Calculated properties

Q: What does PET-MAD-S 1.6 (machine-learned potential) give for InAlN2 (P3m1)?
A: The elastic stiffness constant C44 is 68.84 GPa, the isotropic Poisson ratio (VRH) is 0.290, the empirical Vickers hardness estimate is 12.62 GPa, the longitudinal sound velocity vl (polycrystalline) is 7.182 km/s, the polycrystalline transverse sound velocity is 3.907 km/s and the θD from elastic constants is 553.6 K.

Task: estimate the PBE result for rhombohedral Sc2AlBiO6 (R3) (remark: doubtful: it includes the strain energy of another functional's geometry).
Answer: formation enthalpy -2.74 eV atom⁻¹

Q: What does PBEsol give for monoclinic Ta3Zr2NbN3 (Cm) (+1.5% (001) biaxial strain, out-of-plane dimension fixed)?
A: The DOS within ~0.2 eV of EF is 0.339 states/eV per atom, the strain energy per atom is 10.83 meV atom⁻¹ and the half-trace of the in-plane stress tensor (compression negative) is 8.236 GPa.

Task: estimate the PBEsol result for rhombohedral NaAuBr2 (R-3m).
Answer: electron effective mass 0.24 m₀